Simulation summary

trigonal Bi<sub>2</sub>Pt<sub>2</sub>RhTe<sub>4</sub> (P-3m1, No. 164)
functional: r2SCAN+rVV10
bulk modulus B: 59 GPa

tetragonal Ca<sub>24</sub>PdSn<sub>3</sub>O<sub>30</sub>(O<sub>2</sub>) (P4mm, No. 99)
functional: r2SCANh
calculated electronic band gap: 3.35 eV

trigonal Hf<sub>2</sub>(CN<sub>2</sub>)N<sub>2</sub> (P-3m1, No. 164)
functional: DFT (r2SCAN)
density: 8.22 g/cm^3
decomposition energy (negative if stable): -38 meV atom⁻¹
cohesive energy E<sub>c</sub>: 6.96 eV/atom

(10-14) trigonal Ba<sub>2</sub>CdMnO<sub>4</sub> surface (P3<sub>1</sub>21, No. 152)
functional: r2SCAN+U
specific surface energy: 0.75 J/m^2

tetragonal Ti<sub>7</sub>Ta<sub>5</sub>Pd<sub>16</sub> (P4/mmm, No. 123)
functional: DFT (r2SCAN)
formation energy: -0.52 eV/atom

tetragonal LiGaTi<sub>2</sub>N<sub>4</sub> (I-4, No. 82)
functional: hybrid DFT (HSE06)
calculated electronic band gap: 3.11 eV

tetragonal BaPd<sub>2</sub>Hg<sub>2</sub> (I4/mmm, No. 139)
functional: DFT (r2SCAN)
formation energy: -0.49 eV/atom

(10-13) hexagonal TlGa<sub>3</sub>Mo<sub>3</sub>O<sub>11</sub> surface (P6<sub>3</sub>mc, No. 186)
functional: DFT (r2SCAN)
remark: may be polar
specific surface energy: 1.60 J/m^2

Mg2Hf3O8 (P4332)
functional: DFT (r2SCAN)
bulk modulus B: 105 GPa

HgBeTe2 (Pmc2_1, #26)
functional: r2SCAN+rVV10
density: 6.92 g/cm^3
cohesive energy E<sub>c</sub>: 2.68 eV/atom

orthorhombic Mn<sub>2</sub>InN (Cmcm, No. 63)
functional: DFT (r2SCAN)
decomposition energy (negative if stable): 74 meV atom⁻¹
density of states at the Fermi level: 0.37 per eV per atom

rhombohedral NaInSe<sub>2</sub> (R-3m, No. 166)
functional: DFT (r2SCAN)
ε<sub>elec</sub> from r2SCAN: 6.48

orthorhombic Hf<sub>12</sub>Ti<sub>35</sub>P (Amm2, No. 38)
functional: DFT (r2SCAN)
mean atomic volume: 18.4 Å³ per atom

trigonal LiRh<sub>3</sub>Ga<sub>2</sub> (P-3m1, No. 164), compare: mixture
functional: DFT (LDA)
DFT-LDA bandgap E<sub>g</sub>: 0.00 eV

(111) orthorhombic Pt<sub>3</sub>Ga<sub>2</sub>GeSi<sub>3</sub> surface (Pcca, No. 54)
functional: DFT (r2SCAN)
work function: 4.59 eV

K4Bi3SbO12 (P-1)
functional: DFT (r2SCAN)
formation energy: -1.41 eV/atom